Simulation summary

With vdW-DF-cx, we obtain for the (11-20) surface plane of CrWN₂ (chromium tungsten nitride) [R3m, No. 160] (4.3 Å thin film) (remark: not the ground state; doubtful: it includes the strain energy of another functional's geometry) a specific surface energy of 2.84 J/m^2.
Calculations on the (11-20) surface plane of Fe-Ni compound Fe₃Ni₅ [R3m, No. 160] (4.9 Å thin film) with r²SCAN yield a specific surface energy of 2.37 J/m^2.
With HISS, we obtain for the Ca₂BN₂F (001) surface [Pnma, No. 62] (5.0 Å thin film) (remark: doubtful: it includes the strain energy of another functional's geometry) a specific surface energy of 1.21 J/m^2.
With GGA-PBEsol, we obtain for the Sr₂MnO₃Cl (100) surface [P4/nmm, No. 129] (5.8 Å thin film) a specific surface energy of 0.91 J/m^2.
With r2SCAN+rVV10, we obtain for the delta-manganese orthogermanate (010) surface (9.3 Å thin film) (remark: not the ground state) a specific surface energy of 1.38 J/m^2.
Calculations on the (010) surface plane of Rh-Zn-Al compound Rh₃Zn₂Al [Cmmm, No. 65] (6.3 Å thin film) with HSE06 (remark: doubtful: it includes the strain energy of another functional's geometry) yield a specific surface energy of 2.15 J/m^2.
With MACE-MPA-0 (machine-learned potential), we obtain for the (010) surface plane of Cr-Rh compound CrRh₂ [Cmcm, No. 63] (13.7 Å thin film) a specific surface energy of 2.28 J/m^2.
With optPBE-vdW, we obtain for the (110) surface plane of CuPtSb (copper platinum antimonide) [Cmce, No. 64] (9.8 Å thin film) (remark: doubtful: it includes the strain energy of another functional's geometry) a specific surface energy of 1.03 J/m^2.
Calculations on the (110) surface plane of Ti-Nb-Fe compound Ti₃NbFe₂ [P4/mmm, No. 123] (6.2 Å thin film) with LDA (remark: doubtful: it includes the strain energy of another functional's geometry) yield a specific surface energy of 2.66 J/m^2.
With PBEsol+D3, we obtain for the cubic Cs₂NaAlF₆ (110) surface (6.1 Å thin film) (remark: doubtful: it includes the strain energy of another functional's geometry) a specific surface energy of 0.58 J/m^2.
Calculations on the (001) surface of ZnTa2O6 [P42/mnm] (4.6 Å film) with GGA-PBEsol yield a specific surface energy of 2.79 J/m^2.
Calculations on the (001) surface of Mg4In3 [Immm] (11.1 Å film) with MACE-MPA-0 (machine-learned potential) yield a specific surface energy of 0.62 J/m^2.